Simulation summary

compound & space group & case & theory & remark & result & measured \\
\hline
ZrHf4Nb3N8 & R3m & at 10 GPa & LDA & - & volume 10.6 Å³/atom & - \\
GaAs & P63/mmc & - & GGA-PBE & - & bulk modulus 71 GPa & GaAs (F-43m): bulk modulus 75.5 GPa \\
Sn3Sb2 & Pn-3m & +2% biaxial strain in the (001) plane & GGA-PBE & - & volume 37.9 Å³/atom & - \\
TiAl & P-6m2 & -1.6% biaxial strain in the (11-20) plane & PET-OMat-S (machine-learned potential) & without LO-TO splitting & highest zone-center phonon frequency 356 cm-1 & - \\
PbGeS2 & #26 & - & PBE0@PBE & - & calculated band gap 2.21 eV & - \\
GeSc2Se2Te2 & #119 & +1.6% equibiaxial strain in (001), other strain components zero & r²SCAN & - & mean distance to the nearest neighbour 2.804 Å; shortest distance from Te to its first shell of neighbours 2.846 Å; longest distance from Te to its first shell of neighbours 2.944 Å & - \\
Sn3Si3N8 & #6 & biaxial ε_∥ = +1.2%, (010) plane & LDA & - & mean electron effective mass 0.32 m_e & - \\
hexagonal close-packed ruthenium & - & P = 16 GPa & GGA-PBE & - & density of states within about 0.2 eV of the Fermi level 0.788 states/eV per atom & - \\
CuI & P3m1 & +1% biaxial strain in the (0001) plane & r2SCAN+D3(BJ) & - & hole mass (harmonic mean over directions) 0.737 m_e; energy relative to the unstrained cell 1.090 meV/atom; mean in-plane stress, positive in tension 0.755 GPa & unstrained CuI (γ, F-43m): hole mass 1.4 m_e \\
silicon carbide & #51 & - & AM05 & - & density of states within about 0.2 eV of the Fermi level 0.213 states/eV per atom; mean Fermi velocity 7.784 10⁵ m/s & - \\
RuCoNi2 & #166 & - & PET-OMat-S (machine-learned potential) & - & bulk modulus 215 GPa & - \\
Sr2MnTeO6 & #87 & - & MACE-MPA-0 (machine-learned potential) & without LO-TO splitting & highest zone-center phonon frequency 682 cm-1 & - \\
CsPbBr2I & #38 & - & GGA-PBEsol & - & volume 43.6 Å³/atom & - \\
MoSeTe & P-6m2 & - & GGA-PBEsol & doubtful: it includes the strain energy of another functional's geometry & formation energy -0.49 eV/atom & - \\
TiSeTe & - & nanosheet & GGA-PBE & - & mean in-plane Young's modulus of the sheet 51.33 N/m & - \\
Mg3NiAs2O9 & #12 & - & r²SCAN & - & net magnetic moment 0.00 μB/atom & - \\